DFT results

Calculations on a Re-vacancy complex in α-cobalt (in the lowest-lying minimum on its diffusion path) with DFT-PBEsol yield a site-projected magnetic moment at the solute, μ_solute of -0.5 Bohr magnetons and a defect-induced change in total magnetic moment of -7.2 Bohr magnetons.
Calculations on chromium at the coincidence-lattice interface of copper (111) with the nitrogen-terminated (111) face of TiN (one impurity atom per 0.66 nm², near-coincidence match of 4:3 surface cells, in-plane rotation 30°, misfit accommodated by straining TiN -2.4% and -2.4%) with RPBE (remark: the same calculation in r2SCAN missed its lab check; an idealized interface, with no sites tried inside the TiN; the two sides sheared, so it depends on the coverage) yield a solute-induced change in the work of separation per solute atom in the Rice-Wang model, solute on the Cu side after fracture (negative = embrittling) of 1.38 eV.
Calculations on an In atom (bonded to 6 O at 2.05 to 2.32 Å) in In₂O₃ with an amorphous structure (non-defective cell, melt-quench realization 5) with LAK on r²SCAN geometries (remark: such values missed their lab check, which had only other elements; a learned potential made the glass) yield a ¹¹⁵In NMR quadrupolar coupling parameter C_Q of -147 MHz.
Calculations on the complex formed by a vacant N site and Mg substituting for Al in wurtzite aluminum nitride (charge -1, spin 1/2, about Cs symmetry, nucleus: Al with 4 N at 1.88 to 1.89 Å, 3.04 Å from the atom with the most spin) with PBEsol on HSE06 geometries (remark: the isotropic part lacks core polarization) yield an isotropic hyperfine parameter a for ²⁷Al of 18.7 MHz and an axial part b of the aluminum-27 hyperfine interaction (A∥ = A_iso + 2b) of 1.42 MHz.
Calculations on the reaction CH3* → CH2* + H* (decomposition of an adsorbed fragment; the group's H moves to a surface Si atom that is bonded to its site, and its C atom bonds to a surface Si atom that is bonded to its site) at neighbouring atoms of two dimers in one row (Si-CH3 and Si-H) on Si(001)-2×1, otherwise clean (A_cell = 2.36 nm²) with rev-vdW-DF2//r²SCAN+rVV10 (remark: not checked against measurements; a state with two lone dangling bonds may have a lower, spin-polarized form) yield an E_rxn of 0.26 eV.
With rev-vdW-DF2//r²SCAN+rVV10, we obtain for the removal of one surface atom as H2O(g) on rearranged OH-bearing amorphous SiO₂ surface at an adsorbed HCl coverage of 0.7 nm⁻² (1.45 nm² slab cell) (remark: not checked against measurements; a rebuilt layer, which a real surface needn't reach; an upper bound; one patch of a glass that a learned potential made) a lowest removal energy found among the sites, with any ligands supplied by the surface of 0.99 eV.
With rev-vdW-DF2, we obtain for an ordered monolayer of the carboxylic acid C12H24O3 (R-COOH → RCOO* + H*, R = 11-hydroxyundecyl, H* on a surface anion) on bare monoclinic HfO₂(001) substrate (molecular coverage 2.53 nm⁻², 2 per periodic cell) (remark: this kind of calculation missed its lab check; such changes were mostly too negative; the surface may rebuild to a lower form; includes a rearrangement of the surface) a ΔΦ (vacuum level shift, no band bending) of -1.73 eV.
Calculations on a C atom (bonded to O and 2 C) of intact adsorbed hexafluoroacetylacetone (enol) on bare GaN (101̄0) substrate (surface concentration Γ = 1.01 nm⁻²) with r²SCAN+rVV10 (remark: at best metastable, as a reacted form is lower) yield a length of the C–O bond of 1.26 Å, a shortest C–C bond of 1.41 Å, a longest C–C bond of 1.55 Å and a perpendicular height above the outermost heavy atom of the adsorbate-free substrate of 2.2 Å.
With HISS, we obtain for interstitial H near the SiO₂/Si(110) interface (interface 1, 0.3 Å deep in Si, 1 bonded Si neighbours when charged +1, 1 when charged -1) (remark: one site in one model; one charge is only metastable; its rebonding leaves an atom further out short of a bond; the same calculation in HSE06 missed its lab check) an E_t − E_v (+1/0), Si of 1.49 eV.
Calculations on near-interface O vacancy in Al₂SiO₅/GaN(0001) (0.8 Å into the amorphous Al2SiO5 from interface 1, the Ga face, (0001), of GaN against Al2SiO5, total charge 0, reaction: the O vacancy + H2 → 2 H on its cations) with RPBE + transition-state theory with a kT/h prefactor (remark: one path at one site in one model; the reactants have a lower arrangement; not checked against measurements) yield a log10 of the ZPE-corrected forward rate constant in s⁻¹ at 125 °C of 7.1 and a log10 of the ZPE-corrected forward rate constant in s⁻¹ at 400 °C of 9.7.
Calculations on the recoil ejection of O from the surface of fluorinated Al₂O₃(0001) (α phase) with bridging F at 15.3 per nm² (one run with a 20.51 eV kick on the O atom 2.07 Å under the highest atom, 4-fold O-Al bonded to the surface, 25° from the outward normal at a random open azimuth, 1.37 nm² surface cell at 0 K) with r²SCAN molecular dynamics yield a kinetic energy of O along the surface normal at t = 4.08 fs of 14.38 eV, a kinetic energy of O along the surface normal at t = 8.01 fs of 9.02 eV, a kinetic energy of O along the surface normal at t = 14.11 fs of 3.20 eV, a kinetic energy of O along the surface normal at t = 23.73 fs of 1.56 eV, a kinetic energy of O along the surface normal at t = 37.56 fs of 1.10 eV and a kinetic energy of O along the surface normal at t = 51.92 fs of 0.96 eV.
With ωB97M-V//ωB97X-D3(BJ), we obtain for the gas-phase ion-pair formation e⁻ + MoCl(NMe2) → MoCl⁻ + NMe2⁺ (rearranged) + e⁻ (remark: not checked against measurements; a ground state's spin is unsure) a thermochemical onset at 0 K of 7.56 eV.
Calculations on the complex formed by a H interstitial defect and Si substituting for Y in C-type yttria (charge +2, C1 symmetry, local vibrational mode: the 3rd highest of 7, a bend or wag of H across its bond to O) with DFT-r2SCAN yield a harmonic frequency of 909 cm^-1, a harmonic wavenumber with deuterium substituted for the hydrogen atom of the defect of 668 cm^-1 and a ¹⁸O-labelled mode wavenumber in the harmonic approximation (label replacing one ¹⁶O at 0.99 Å from the H of the defect) of 907 cm^-1.
With DFT-r2SCAN, we obtain for an O atom (bonded to 1 Ga and 2 Zn; 3.01 Å from the defect) at an O vacancy (charge +2; the missing O was bonded to 2 In and 2 Zn; nearest metals Zn at 1.8 Å, In at 2.3 Å, In at 2.3 Å, Zn at 2.8 Å and Ga at 3.3 Å) in amorphous In-Ga-Zn-O (In:Ga:Zn = 1:1:2) (remark: not checked against measurements; a learned potential made the glass; without the cell's charged background, about 0.2 eV higher per unit of positive charge; with the core hole its sign may differ) an O 1s BE shift (initial state only) vs. mean O BE of the defect-free film of 0.03 eV and an initial-state chemical shift of the O 1s XPS binding energy from the same atom's defect-free value of 0.05 eV.
Calculations on an O vacancy whose neighbors include 2 N in place of 2 O, near the interface of a-HfO₂ on a-In₂O₃ (distance from interface 1 into the amorphous HfO₂: 2.0 Å) with DFT-HSE06 (remark: one site in one model; shallow levels aren't counted; the defect moves or rebonds away from this site; a nearby site is lower; a lower state of another sort isn't counted; a more oxidized form may be more stable) yield a stable defect charge at E_F − E_V = 0, with E_V that of a-In₂O₃ of 6 e.
With PBEsol on HSE06 geometries, we obtain for the complex formed by Y substituting for Hf and W substituting for Hf in HZO (Pc) (polar orthorhombic phase, Hf and Zr in alternate (001) planes, charge 0, spin 1/2, about C1 symmetry, nucleus: O with 1 W at 2.07 Å, 2 Zr at 2.17 to 2.33 Å and 1 Hf at 2.29 Å, 2.07 Å from the atom with the most spin) a Fermi contact hyperfine coupling a_iso of ¹⁷O of 1.61 MHz, an anisotropic part b of the ¹⁷O hyperfine interaction (A∥ = a_iso + 2b) of -4.62 MHz, an electric quadrupole interaction constant eQV_zz/h of O-17 of -1.92 MHz and a Voronoi atomic spin population ρ of 0.043 electrons.
Calculations on Cr/Cu(110) (single adatom) with transition-state theory on PBEsol with r²SCAN+rVV10's prefactor (remark: the same calculation in r2SCAN+rVV10 missed its lab check on barriers; the prefactor is assumed, and may be tenfold off) yield a per-path rate constant for adatom exchange with a surface atom at 25 °C of 1.8e+07 s⁻¹, a per-path rate constant for adatom exchange with a surface atom at 100 °C of 1.9e+08 s⁻¹, a per-path rate constant for adatom exchange with a surface atom at 250 °C of 2.7e+09 s⁻¹ and a per-path rate constant for adatom exchange with a surface atom at 400 °C of 1.2e+10 s⁻¹.
Calculations on interstitial Co in rhombohedral BaTiO3 (R3m) with r²SCAN with HSE06 band edges (remark: a lower state may be missing; such peaks were too low in GaN) yield a peak photon energy emitted if electron capture by the +3 charge state is radiative of 1.37 eV.
With RPBE//r²SCAN+rVV10, we obtain for the etch step (*N)ZrF3 + HCl(g) → *NH + ZrClF3(g) (HCl breaking the last Zr-N back bond; once the site has reacted with 2 HF; Zr in place of the reacting Si atom; the site also has a dative bond to *NH2) on NH₂/NH-terminated β-Si₃N₄(0001) (6.0 NH₂/nm², 6.0 NH/nm²) (A_cell = 1.50 nm²) (remark: not checked against measurements) an overall reaction energy (isolated reactants to isolated products) of -0.44 eV.
Calculations on amorphous solid Ru₃₆W₅₄C₁₀ (rapidly cooled from the liquid state) with r²SCAN on PBEsol geometries (remark: a learned potential made the glass) yield a rough relative contribution of ruthenium to the PDOS at the Fermi level of 45 %, a rough relative contribution of tungsten to the PDOS at the Fermi level of 54 % and a rough relative contribution of carbon to the PDOS at the Fermi level of 1 %.
With HSE06 on r²SCAN geometries, we obtain for a Ga atom (bonded to 4 O; 2.79 Å from the defect) at an O vacancy holding two H (charge 0; as two H on metals; the missing O was bonded to 2 Ga and 1 Zn; nearest metals Ga at 1.8 Å, Zn at 2.0 Å, Ga at 2.8 Å, Zn at 3.2 Å and Zn at 3.3 Å) in amorphous ternary oxide containing gallium and zinc in a mole ratio of 1 to 5 (remark: such values missed their lab check; a learned potential made the glass; includes a lasting rearrangement of the glass) a nuclear quadrupole coupling constant C_Q of ⁷¹Ga of 22.4 MHz.
Calculations on the reaction S-S + HBr → S-Br + H-S of one molecule with one S-S bond in amorphous-phase GeS₂ (one bond chosen as typical (2.06 Å), attacked S coordinated by 1 S and 1 Ge, leaving S by 1 S and 1 Ge, angle to the bond 94°) with PBE0-D3(BJ) on r²SCAN+rVV10 geometries (remark: the same calculation in r2SCAN+rVV10 missed its lab check on reaction energies; a learned potential made the glass) yield an energy change on reaction, starting from the free gas and the gas-free glass (negative when favoured) of 0.12 eV.
Calculations on a Ge dangling bond (backed by three O) after F addition, near the GeO₂/Ge(001) interface (distance from interface 2 into the amorphous GeO₂: 3.6 Å) with DFT-HSE06 (remark: one site in one model; the site was built around H, so may be tight; a lower structure may be missing; not checked against measurements) yield an E_b (>0 bound) vs. interstitial F at 4.5 Å in a-GeO₂, E_F = E_VBM(Ge) of 2.47 eV and a F binding energy, E_F at the bottom of the Ge conduction band, reference interstitial F 4.5 Å into amorphous GeO₂, positive when bound of 1.78 eV.
Calculations on a Ga atom (bonded to 4 O; 3.30 Å from the defect) at an O vacancy with one H 4.1 Å away (charge +1; as H on metal; the missing O was bonded to 2 Ga and 1 Zn; the metals nearest to the vacant site are Zn at 2.0 Å, Ga at 2.5 Å, Ga at 3.3 Å, In at 3.6 Å and In at 3.7 Å) in low-density amorphous structure of InGaZnO₄ at 4.75 grams per cubic centimetre with HSE06 on r²SCAN geometries (remark: such values missed their lab check; a learned potential made the glass; includes a lasting rearrangement of the glass) yield a nuclear quadrupole coupling constant C_Q of ⁷¹Ga of 18.8 MHz.